Calculated properties

## interstitial H near the Al2O3/GaN(0001) interface, 5.1 Å into GaN from interface 2, N face (000-1) of GaN against Al2O3, bonded to 1 N at charge +1 and to 3 Ga at charge -1
DFT (r2SCAN) results
remark: one site in one model; a metastable level in HSE06; the same calculation in HSE06 missed its lab check
Et − Ev (0/-1), GaN: 1.42 eV

## W_3/CH3–Si(111) (one CH3 on each top-layer Si atom), lowest-energy structure found, unreacted with the surface
rev-vdW-DF2 results
remark: the same calculation in r2SCAN+rVV10 missed its lab check; may include a change of the surface itself; rests on an intact structure that is metastable against reacting with the surface; the flat form isn't level
−E_form per atom of the adsorbed cluster, relative to isolated adatoms (positive = stable): 3.50 eV
reaction energy for cluster(N) → cluster(N−1) + isolated adatom, all adsorbed: 5.34 eV
formation energy per atom with respect to bulk metal: 4.97 eV
E_bind per atom, free-atom reference (positive = stable): 3.76 eV

## C2H2* dissociation to 2 CH* on Cu(111)
RPBE//rev-vdW-DF2 results
remark: the saddle has no imaginary mode on a rigid slab
reaction barrier measured from the adsorbed reactant: 2.12 eV
saddle-point energy with respect to the gaseous reactant: 1.37 eV

## ZnInGaO4 in R3m, As on Ga's site, ordered model, neutral, 1e20 defects/cm³, averaged over directions
PBEsol (partly with r²SCAN force constants) + T-matrix and Boltzmann transport results
remark: the same calculation in r2SCAN missed its lab check; the real, disordered material conducts heat much less well; probably a little high, from the phonon mesh
lattice thermal conductivity reduction at room temperature: 26 %
excess thermal resistivity at room temperature: 15 m K/kW

## one Ga atom on a perfect, vacancy-free 1T-HfSe2 ML sheet (freestanding)
rev-vdW-DF2 on r²SCAN+rVV10 geometries results
remark: the same calculation in r2SCAN+rVV10 missed its lab check
binding energy at the global-minimum site with respect to the free atom, positive if bound: 2.25 eV

## m-phase Hf0.5Zr0.5O2 (P21/c), W dopant at 6.25% of cation sites, compensating cation vacancies at 3.12% of cation sites, relaxed lattice parameters and positions (zero stress), one Zr15Hf14W2O64 SQS, no configurational averaging
r²SCAN+rVV10 results
Q_Bader(W), mean: 3.13 e
Q_Bader(Hf), mean: 2.72 e
Q_Bader(Zr), mean: 2.68 e
Q_Bader(O), mean: -1.32 e

## baddeleyite-type hafnium dioxide, (Sr_Hf + H_i) complex, net magnetization 0 μB (q = +1), 1 μB (q = 0)
hybrid DFT (HSE06) results
remark: one charge is never the lowest (negative U); such energies were too low in their lab check
vertical photoluminescence energy for electron capture at charge +1: 0.44 eV

## Ga-Zn-O in the amorphous phase (Ga:Zn at. ratio 1:1), Ga atom (bonded to 4 O; 3.50 Å from the defect) at an O vacancy holding one H (charge -1; as H on metal; the missing O was bonded to 1 Ga and 3 Zn; nearest metals Ga at 1.5 Å, Zn at 1.7 Å, Zn at 1.8 Å, Zn at 2.0 Å and Ga at 3.3 Å)
DFT (r2SCAN) results
remark: such values missed their lab check; a learned potential made the glass; metals trap two of the electrons, and in HSE06 such forms are almost never as stable as charge +1
C_Q(⁷¹Ga): 13.3 MHz
asymmetry parameter of the nuclear quadrupole interaction: 0.50

## 3R-molybdenum(IV) sulfide in R3m, #160, Fe_i defect
r²SCAN+rVV10 with HSE06 band edges results
remark: a lower state may be missing; less sure for a partly filled d or f shell; a charge may not be stable
(-1/-2) double acceptor level above the valence band: 1.33 eV
(-1/-2) double acceptor level below the conduction band: 0.09 eV

## Dy2O3 in Ia-3, Ge on Dy's site, on the 8a site with 6 O neighbours at a mean 2.28 Å
hybrid DFT (HSE06) results
d_min(Ge–O), q = +1: 1.97 Å
off-centre displacement of the Ge atom at charge +1: 0.00 Å
d_min(Ge–O), q = -1: 2.03 Å
off-centre displacement of the Ge atom at charge -1: 0.25 Å

## GaAs(110), with one OH on each top Ga and one H on each top As, etch step *Ga + *AsH2 + HCl(g) → *Ga-Cl + AsH3(g) (HCl turning AsH2 into AsH3; once the site has reacted with 1 HCl), 1.35 nm² cell
RPBE//r²SCAN+rVV10 results
remark: not checked against measurements; a better way to the gas may need less; a surface atom is also pulled from its site; the surface is metastable, as it has a lower form
energy of the desorbed gaseous product relative to its adsorbed state: -0.77 eV

## (0001) face of wurtzite-structure ZnO after hydroxylation, carrying 5.6 OH bridges per nm², surface Zn atom (bonded to 3 O, and to O of the adsorbate; 1.4 Å below the adsorbate-free surface's top heavy atom; one of 3 alike) beside the adsorbed product of the step OH* + MeSO3H → O3SMe* + H2O, coverage = 0.92/nm2
r²SCAN on r²SCAN+rVV10 geometries results
remark: the slab has an unscreened polarization field; the product may have lower forms
ground-state Bader charge of Zn: 1.29 e
Q_Bader of Zn (final state, incl. core-hole charge): 1.88 e
initial-state Zn 2p3/2 CLS range over like atoms (max − min): 0.15 eV

## adsorbate-free Si0.5Ge0.5(100) with p(2×2) dimer buckling, recoil ejection of Ge from the surface, kick 25° from the outward normal at a random open azimuth to the Ge atom, which has 2 Ge-Ge and 1 Ge-Si bonds to the surface and is outermost, 1.22 nm² cell at 0 K
r²SCAN+rVV10 on r²SCAN geometries results
remark: not checked against measurements
ΔE for removal of neutral Ge to infinity (all atoms frozen): 5.62 eV

## surface reaction AlH3F_ads → AlH3_ads + F_ads on single-crystal W(110)
rev-vdW-DF2 results
dTS(Al-F), breaking bond: 3.49 Å
magnitude of the imaginary frequency at the transition state in the rigid-slab approximation: 95 cm⁻¹
Bader charge on the adsorbate in the transition state (net): -0.81 e
ZPE difference between transition state and initial state: -0.05 eV

## Nb substituting for Ti at the 180° domain wall on (100) in tetragonal PbTiO3, a and b fixed to the SrTiO3 lattice, q = +1, defect site (0.5, 0.5, 0.5) in the paraelectric reference cell, 65 Å² of wall per defect, wall kept planar as it moves
LDA on r²SCAN+rVV10 geometries results
remark: not checked against measurements; may not be converged with the cell's length
DW migration barrier, defect-free, same wall area: 0.360 eV

## sinoite (disilicon dinitride oxide), Co_Si defect, most stable geometry for each charge state
DD-r²SCAN results
remark: the supercell may bias an open shell's anisotropy; not checked against measurements
minimum eigenvalue of the elastic dipole tensor P(q = -2), electron chemical potential at the VBM (positive for a defect that expands the host): 9.5 eV
middle eigenvalue of the elastic dipole tensor, charge state -2, EF at the valence band maximum (positive for lattice expansion): 14.3 eV
largest principal value of the elastic dipole tensor in charge state -2 with the Fermi level at the VBM (positive for lattice expansion): 19.6 eV